Computed values

rutile (titania), Ti-site Ta (Ta_Ti), charge 0, spin 1/2, about C2v symmetry, nucleus: Ti with 6 O at 1.92 to 2.00 Å, 3.56 Å from the atom with the most spin, mean of 2 alike
functional: PBEsol on HSE06 geometries
remark: hardly checked against measurements for such a metal; the defect's images may have set the spin's place; much of the isotropic part may be the PAW potential's error; the orbital term is left out, and may be large
⁴⁷Ti Fermi contact term a_iso: -0.89 MHz

monoclinic hafnia (P2₁/c, No. 14), Ti–Si defect pair (Ti_Hf–Si_Hf), charge +1, spin 1/2, about C1 symmetry, nucleus: Ti with 6 O at 1.81 to 2.28 Å, part of the defect, 3.16 Å from the atom with the most spin
functional: DFT-HSE06
remark: transition-metal guests' couplings missed their lab check; a lower, rearranged state exists
⁴⁷Ti Fermi contact term a_iso: 0.17 MHz
dipolar hyperfine constant T for ⁴⁷Ti (A∥ = a_iso + 2T): -0.09 MHz